Computed values

Q: What does r²SCAN give for NdNiSb2 (P4/nmm)?
A: The density is 7.85 g/cm³, the energy above competing phases is 45 meV/atom and the states at Fermi level is 0.59 per eV per atom.

Q: What does r²SCAN give for 6H-perovskite Ba$_3$CeIr$_2$O$_9$?
A: The density is 8.09 g/cm³ and the cohesive energy is 5.74 eV/atom.